At the r2SCAN level, Zn_Cr in rocksalt CrN (sublattice concentration 1/16) (remark: not the ground state) shows a density of states within about 0.4 eV of the Fermi level of 0.493 states/eV per atom, a spin polarisation near the Fermi level of 88.53 %, a net spin moment of the cell of 43.56 μB and a largest spin moment on one atom of 2.626 μB.
At the HSE06 level, La5Sn3O (space group Fmmm) shows a density of states within about 0.4 eV of the Fermi level of 0.588 states/eV per atom.
According to r2SCAN, Pt_Ta (site 3 of 3) in 4Ha-TaSe2 (doped with 6.25% platinum) (remark: doubtful: the cells may differ in a second way, such as a distortion that only some of them made, so their differences needn't come from the stated change) has a density of states within about 0.4 eV of the Fermi level of 0.496 states/eV per atom.
According to r2SCAN, neutral Os_i in FeOsBaO6 (space group P312) (calculated in a cell of 27 atoms) (remark: doubtful) has a density of states within about 0.4 eV of the Fermi level of 0.226 states/eV per atom, a spin polarisation near the Fermi level of 12.48 %, a net spin moment of the cell of 12 μB and a largest spin moment on one atom of 3.750 μB.
At the r2SCAN level, Cd_Pd in AgPd6Pt (space group Fm-3m) (sublattice concentration 1/24) shows a density of states within about 0.4 eV of the Fermi level of 1.189 states/eV per atom.
According to LDA, a neutral Te interstitial in Sc2TeSe (space group R-3m) (28-atom cell) has a density of states within about 0.4 eV of the Fermi level of 0.612 states/eV per atom.
At the SG4 level, Os12W2CrNb (space group P3m1) shows a density of states within about 0.4 eV of the Fermi level of 0.844 states/eV per atom and an energy of mixing from NbWOs6 and CrWOs6 in the P-3m1 structure of 8.835 meV/atom.
At the r2SCAN+SOC level, a neutral Si-on-Pd antisite (5-fold site) in La2Pd3AlSi4 (space group P-4m2) (30-atom cell) shows a density of states within about 0.4 eV of the Fermi level of 0.297 states/eV per atom.
At the BEEF-vdW level, Ir12Fe2CrTa (space group Pmm2) (remark: not the ground state) shows a density of states within about 0.4 eV of the Fermi level of 0.888 states/eV per atom, a spin polarisation near the Fermi level of 16.40 % and a largest spin moment on one atom of 2.905 μB.
At the OFR2 level, Cu4YP2 (space group P4_2/mnm) shows a density of states within about 0.4 eV of the Fermi level of 0.277 states/eV per atom.
According to HISS, Mo_Nb in Nb2TaC2 (space group R-3m) (sublattice concentration 1/14) has a density of states within about 0.4 eV of the Fermi level of 0.309 states/eV per atom.
At the r2SCAN+SOC level, Bi_Sb in HgSb2 (space group P-3m1) (doped with 8.33% bismuth) shows a density of states within about 0.4 eV of the Fermi level of 0.326 states/eV per atom.
According to r2SCAN, neutral Ag_Sc (4-fold site) in AgSc6Te2 (space group P-62m) (calculated in a cell of 27 atoms) has a density of states within about 0.4 eV of the Fermi level of 0.939 states/eV per atom.
At the r2SCAN+D3(BJ) level, neutral Sr_i in InPd2Sr (space group R-3m) (calculated in a cell of 32 atoms) shows a density of states within about 0.4 eV of the Fermi level of 0.446 states/eV per atom.
At the optB88-vdW level, Co2Hf (space group Fd-3m) shows a density of states within about 0.4 eV of the Fermi level of 1.288 states/eV per atom.
At the vdW-DF-C09 level, ordered SnCd0.75Hg0.25S2 (space group P-3m1) shows a density of states within about 0.4 eV of the Fermi level of 0.220 states/eV per atom.